[DFT-HSE06] zinc-blende ZnSe in F-43m, Cr on Zn's site: shortest Cr–Se separation, defect charge +1 = 2.43 angstrom, Cr dopant offset from the lattice site at q = +1 = 0.08 angstrom
[r2SCAN with semicore states] amorphous mixed oxide of indium, gallium and zinc in the atomic proportions 3:1:2, O atom (bonded to 2 In and 2 Zn at 2.01 to 2.19 Å), defect-free, melt-quenched sample 6 (remark: such values missed their lab check; a learned potential made the glass): electric quadrupole coupling constant C_Q of the O-17 nucleus = 2.39 MHz
[rev-vdW-DF2] single Al adatom on monolayer MoS2 under 1.5% of biaxial tension (remark: the same calculation in r2SCAN+rVV10 missed its lab check on barriers): lowest-barrier direction's hop activation energy = 0.236 eV
[PBE0-D3(BJ)] gaseous BBr3(SMe2): d_B-Br (central atom-ligand bond) = 1.989 angstrom, d_B-S (central atom-ligand bond) = 1.964 angstrom, IAO net atomic charge on the central boron atom = -0.17 e, central-atom B charge from Bader charge analysis = 1.51 e